r2SCAN+rVV10 run on H-terminated Si(110) except at the reaction site, reaction SiHCl3(g) → SiHCl2* + Cl* (dissociative adsorption) at two bonded surface atoms (bare Ge and bare Ge), surface cell area 1.25 nm² finished: zero-point vibrational contribution to the activation energy out of the adsorbed precursor state = -0.01 eV, difference in zero-point energy between the transition state and the separated reactants = 0.00 eV, zero-point energy correction to the adsorption energy before reaction = 0.01 eV, ZPE contribution to the overall reaction energy, from the separated reactants to the product = 0.03 eV
PBEsol ΔSCF on r2SCAN+rVV10 geometries run on (101) face of alpha-cristobalite SiO2 carrying 4.9 hydroxyls per square nanometre as single silanols, N atom (in C8H21HfN2O2; bonded to 2 C and Hf; one of 2 alike) of the adsorbed product of the step O-Hf(NEtMe)3* + glycol → O-Hf(NEtMe)2(OCH2CH2OH)* + HNEtMe (earlier: Hf(NEtMe)4 binds at O-H and loses NEtMe as HNEtMe), adsorbed at an areal density of 0.61/nm² (remark: its lab check passed, but had no case like this; the product may have lower forms) finished: N 1s core ionization energy (relative to the vacuum level of the surface with no adsorbate, calibrated using one experimental peak) = 403.19 eV